Computed values

PET-OMat-S (machine-learned potential) run on MgCd2CuS4 (magnesium cadmium copper sulfide) [#156] finished: formation energy = -0.66 eV/atom
rSCAN run on LaLuAl2O6 [R32] (remark: doubtful) finished: directionally averaged hole effective mass (harmonic mean) = 0.969 m₀
DFT-r2SCAN run on RbLi2Sb (rubidium lithium antimonide) [#225] finished: formation energy = -0.54 eV/atom
DFT-r2SCAN run on HfNbC2 (hafnium niobium carbide) [#123] finished: formation energy = -0.92 eV/atom
PET-OMat-S (machine-learned potential) run on BaSrTi2O6 (barium strontium titanium oxide) [#123], +1% uniaxial strain along [001] finished: ΔE vs. the undeformed cell = 0.883 meV atom⁻¹, uniaxial normal stress (compression negative) = 2.242 GPa
DFT-r2SCAN run on intermetallic IrCu [#187], +2.25% biaxial strain in the (0001) plane finished: mean density of states in a window of roughly ±0.2 eV centred on EF = 1.278 states/eV per atom, average Fermi velocity = 2.825 10⁵ m/s, ΔE vs. the undeformed cell = 20.31 meV atom⁻¹, mean in-plane stress (negative in compression) = 10.11 GPa
DFT-PBEsol run on KBr (potassium bromide) [#225], on the lattice of KI finished: mean nearest-neighbour distance = 3.503 angstrom, ⟨d⟩ from the Br site to its 6 NNs = 3.503 angstrom
DFT-PBEsol run on Si9C [#8], on the lattice of Ge9C finished: computed energy band gap = 0.00 eV
PET-OMat-S (machine-learned potential) run on K2SeBr3I3 [#160] finished: minimum optical phonon frequency ω_min at the Γ point (imaginary modes negative) = -30.59 1/cm
PW91 run on In2Ga3P5 (indium gallium phosphide) [#160] finished: atomic volume = 23.4 Å³/atom
DFT-PBEsol run on intermetallic RhCu3 [#65] finished: cell parameter a = 5.208 angstrom, length of lattice vector b = 7.139 angstrom, lattice parameter c = 2.591 angstrom, mass per unit volume = 10.12 g cm⁻³, mean nearest-neighbour distance = 2.561 angstrom, distance from rhodium to the closest atom in its first coordination shell = 2.561 angstrom
DFT-PBE run on TiTa2NbC4 [Cmmm], +1.6% biaxial strain in the (001) plane finished: atomic volume = 11.2 Å³/atom
DFT (LDA) run on B1 InN finished: formation energy = -0.01 eV/atom [measured: InN (P63mc): formation enthalpy -4.8 kcal/mol (298 K)]
PBE+U run on EuZrF6 (europium zirconium fluoride) [#67] finished: cell parameter a = 7.674 angstrom, length of lattice vector b = 11.04 angstrom, lattice parameter c = 5.430 angstrom
DFT-PBEsol run on PbZnSnSe4 [I-4], +2% uniaxial strain along [001] finished: atomic volume = 30.7 Å³/atom
DFT-PBEsol run on intermetallic CoNiAl2 [#26] finished: mean density of states in a window of roughly ±0.2 eV centred on EF = 0.648 states/eV per atom